DFT results

anatase TiO2(101) fluorinated to 5.2 terminal and 5.2 bridging F per nm², surface Ti atom (bonded to 2 F and 4 O, and to O of the adsorbate; 1.4 Å below the adsorbate-free surface's top heavy atom) beside intact adsorbed iPrOH, surface coverage 0.86 nm⁻²
functional: r2SCAN ΔSCF on r2SCAN+rVV10 geometries
remark: its lab check passed, but had no case like this; its calibration, in a metal, may not carry over; less sure, as electrons probably drifted into a level that the hole pulls down; functionals disagree widely; less sure for a transition metal in a compound
Ti 2p3/2 BE (vs. E_vac of the adsorbate-free surface, one-point calibration to experiment): 465.86 eV

reaction Rh(EtCp)(chd)* → Rh(chd)* + (EtCp)* on Rh(111) precovered with 7.6 CO per nm², 1.57 nm² cell, chd: 1,3-cyclohexadiene
functional: r2SCAN+rVV10//rev-vdW-DF2
remark: the same calculation in rev-vdW-DF2 missed its lab check on clean surfaces' barriers; a lower path may have been missed; any barrier to entering the layer is left out; DFT didn't follow the whole path; the slab's lower magnetic state isn't used
TS energy vs. gas-phase reactant: -2.41 eV

amorphous In-Zn oxide (In:Zn = 1:5), O atom (bonded to 1 In and 3 Zn; 3.51 Å from the defect) at an O vacancy holding two H (charge +2; as one H on metal and a hydroxyl; the missing O was bonded to 2 In and 2 Zn; nearest metals Zn at 1.9 Å, Zn at 1.9 Å, In at 2.6 Å, In at 2.9 Å and Zn at 3.3 Å)
functional: DFT-r2SCAN
remark: such values missed their lab check; a learned potential made the glass; the sign means little, as η is near 1
oxygen-17 quadrupolar coupling C_Q: -2.46 MHz
EFG asymmetry parameter η: 0.98

vitreous HfAl2O5, one Ne atom, at one cell's bottleneck, in a ring of 2 Al, 2 Hf and 4 O atoms, centred 1.65 Å from the nearest atom of the undisturbed glass, closest contact Ne to Al 2.11 Å
functional: rev-vdW-DF2 on r2SCAN+rVV10 geometries
remark: not checked against measurements; a learned potential made the glass; bonds of the glass change
activation energy of permeability (peak of the lowest-barrier path across the glass, gas-phase reference): 2.95 eV
energy barrier for diffusion along the easiest path through the glass (highest point minus lowest-energy site): 2.24 eV